DFT results

Cd2ZnS3 (I-4m2) by DFT-PBE -> wavenumber of the lowest-lying optical phonon at the Brillouin zone centre (negative if imaginary) 50.77 1/cm